{"compound": "VMo2Cr6", "space_group": "C2/m", "method": "r2SCAN", "nearest-neighbour spacing d(Cr–Cr) [angstrom]": 2.58, "minimum molybdenum–chromium bond distance d_min [angstrom]": 2.58, "minimum vanadium–molybdenum bond distance d_min [angstrom]": 2.59}
{"compound": "orthorhombic PdPtAgIn", "space_group": "No. 47", "method": "r2SCAN", "minimum palladium–silver bond distance d_min [angstrom]": 2.82, "minimum platinum–indium bond distance d_min [angstrom]": 2.82}
{"compound": "tetragonal BaAg2GaSn", "space_group": "No. 129", "method": "r2SCAN", "minimum silver–gallium bond distance d_min [angstrom]": 2.66, "minimum silver–tin bond distance d_min [angstrom]": 2.91, "minimum barium–silver bond distance d_min [angstrom]": 3.57}
{"compound": "cubic strontium phosphide", "space_group": "No. 206", "method": "r2SCAN+rVV10", "minimum strontium–phosphorus bond distance d_min [angstrom]": 3.03}